DFT results

Y3InC2 in Cmcm by DFT (r2SCAN) -> ρ 5.13 g/cm³, energy above the convex hull of competing phases 105 meV/atom, E_coh per atom 5.50 eV atom⁻¹, total DOS at the Fermi energy 0.46 per eV per atom
AgNbS2 in R3m by r²SCAN+rVV10 -> ρ 6.09 g/cm³, energy above the convex hull of competing phases 24 meV/atom, E_coh per atom 4.93 eV atom⁻¹
Cu3CoAl2O6 in P63/mcm by r²SCAN+U -> ρ 5.59 g/cm³, energy above the convex hull of competing phases -3 meV/atom
CeBi6O12 in P-1 by DFT (r2SCAN) -> ρ 8.84 g/cm³, E_coh per atom 4.31 eV atom⁻¹
Tl2NbS2 in P63/mmc by vdW-DF-cx -> ρ 8.19 g/cm³, energy above the convex hull of competing phases 30 meV/atom, total DOS at the Fermi energy 0.38 per eV per atom
KCdAlTe3 in C2/c by DFT (r2SCAN) -> ρ 4.33 g/cm³, energy above the convex hull of competing phases 8 meV/atom, E_coh per atom 2.88 eV atom⁻¹
Lu4HfO8 in Cmc21 by DFT (r2SCAN) -> ρ 8.46 g/cm³, energy above the convex hull of competing phases 52 meV/atom, E_coh per atom 7.37 eV atom⁻¹
TlBi in R-3m by DFT (r2SCAN) -> ρ 10.80 g/cm³, E_coh per atom 2.11 eV atom⁻¹, total DOS at the Fermi energy 0.564 per eV per atom